First-principles data

[r2SCAN+rVV10] bare TiN(100) surface, bis(ethylbenzene)molybdenum adsorbed on a full inhibitor layer of butylphosphonic acid (bound by BuPO3H2 → PC4H10O3* + ½ H2; 5.6 per nm²), less one molecule per cell,, in-plane cell area 1.78 nm² (remark: its electronic state is in doubt): closest-contact distance r_min from adsorbate H to inhibitor H = 2.21 Å, vertical distance of the precursor's Mo above the undisturbed layer's highest heavy atom = 3.0 Å, Bader net charge of the adsorbate = 0.06 e
[r2SCAN+rVV10] clean (0001) facet of Ru, bis(cyclopentadienyl)ruthenium adsorbed on a full inhibitor layer of butanethiol (bound by BuSH → C4H9S* + ½ H2; 5.7 per nm²), less one molecule per cell,, in-plane cell area 1.57 nm²: closest-contact distance r_min from adsorbate H to inhibitor H = 2.22 Å, vertical distance of the precursor's Ru above the undisturbed layer's highest heavy atom = 1.7 Å, Bader net charge of the adsorbate = 0.01 e
[r2SCAN+rVV10] amorphous HfO2 with 6.7 OH per nm², tetrakis(dimethylamido)hafnium adsorbed on a full inhibitor layer of 2,2,6,6-tetramethyl-3,5-heptanedione (enol) (bound by Hthd + OH* → C11H19O2* + H2O; 1.7 per nm²), 1.19 nm² cell (remark: one patch of a glass that a learned potential made): closest-contact distance r_min from adsorbate H to inhibitor H = 2.28 Å, vertical distance of the precursor's Hf above the undisturbed layer's highest heavy atom = 1.3 Å, Bader net charge of the adsorbate = 0.01 e
[r2SCAN+rVV10] clean (110) facet of W, tetrakis(dimethylamido)hafnium adsorbed on a full inhibitor layer of acetic acid (bound by AcOH → C2H3O2* + ½ H2; 7.4 per nm²), less one molecule per cell,, in-plane cell area 1.48 nm²: closest-contact distance r_min from adsorbate H to inhibitor H = 2.16 Å, vertical distance of the precursor's Hf above the undisturbed layer's highest heavy atom = 4.2 Å, Bader net charge of the adsorbate = 0.01 e
[r2SCAN+rVV10] amorphous SiO2 with 4.1 OH per nm², bis(ethylcyclopentadienyl)ruthenium adsorbed on a full inhibitor layer of 2,2,6,6-tetramethyl-3,5-heptanedione (enol) (bound by Hthd + OH* → C11H19O2* + H2O; 1.4 per nm²), 1.45 nm² cell (remark: one patch of a glass that a learned potential made; the reference layer relaxed to a lower form; the slab has a lower form): closest-contact distance r_min from adsorbate H to inhibitor H = 2.05 Å, vertical distance of the precursor's Ru above the undisturbed layer's highest heavy atom = -0.6 Å, Bader net charge of the adsorbate = 0.01 e
[r2SCAN+rVV10] clean (0001) facet of Co, tetrakis(dimethylamido)hafnium adsorbed on a full inhibitor layer of butanethiol (bound by BuSH → C4H9S* + ½ H2; 6.1 per nm²), in-plane cell area 1.47 nm²: closest-contact distance r_min from adsorbate H to inhibitor H = 2.28 Å, vertical distance of the precursor's Hf above the undisturbed layer's highest heavy atom = 4.0 Å, Bader net charge of the adsorbate = 0.01 e
[r2SCAN+rVV10] clean (111) facet of Cu, (cyclopentadienyl)tris(dimethylamido)hafnium adsorbed on a full inhibitor layer of butyl(dimethylamino)dimethylsilane (bound by SiMe2(nBu)(NMe2) → SiC8H20N* + ½ H2; 1.3 per nm²), in-plane cell area 1.48 nm²: closest-contact distance r_min from adsorbate H to inhibitor H = 2.22 Å, vertical distance of the precursor's Hf above the undisturbed layer's highest heavy atom = 1.8 Å, Bader net charge of the adsorbate = -0.01 e